Crystal & Space group & System & Functional & Remark & Result \\
\hline
Rh-In compound Rh$_{2}$In$_{3}$ & P-3m1 & (0001) facet, 5.5 Å slab & PBEsol & - & vacuum work function 4.5 eV \\
manganese iron silicide (MnFeSi$_{4}$) & P4/mmm & $\mathrm{Pb_{Si}}$ (next to 4 Mn and 1 Si), 1 out of 36 & r2SCAN+rVV10 & doubtful: it includes the strain energy of another functional's geometry & substitutional energy 2.8 eV \\
hafnium iron germanide (Hf$_{6}$FeGe$_{2}$) & P31m & $\mathrm{Fe_{Ge}}$ (q = 0), 27-atom supercell & HSE06 & - & average DOS within approximately ±0.4 eV of the Fermi level 0.731 states/eV per atom \\
niobium tungsten sulfide (NbW$_{4}$S$_{10}$) & Cm & $\mathrm{V_{S}}$ (q = 0) (site 6 of 10), 30-atom supercell & rev-vdW-DF2 & - & average DOS within approximately ±0.4 eV of the Fermi level 0.267 states/eV per atom \\
V$_{7}$SiAl$_{4}$C$_{4}$ & Aem2 & long dopant–dopant distance & MACE-MPA-0 (machine-learned potential) & - & pair interaction energy (negative = attractive) -0.105 eV \\
magnesium zinc telluride (MgZn$_{2}$Te$_{3}$) & I-4m2 & $\mathrm{Mg_{Zn}}$ (q = 0), 30-atom supercell, referenced to the pure elements & SevenNet-0 (machine-learned potential) & - & defect formation enthalpy ΔH$_{f}$ -0.8 eV \\
cobalt nickel silicide (CoNiSi) & Pnma & (110) facet, 8.8 Å slab & HSE06 & doubtful: it includes the strain energy of another functional's geometry & surface energy 0.6 J m⁻² \\
titanium aluminum hafnium carbide (Ti$_{2}$Al$_{2}$Hf$_{2}$C$_{5}$) & R-3m & $\mathrm{Hf_{Al}}$ (q = 0), 33-atom supercell, referenced to the pure elements & PBEsol & - & defect formation enthalpy ΔH$_{f}$ 0.4 eV \\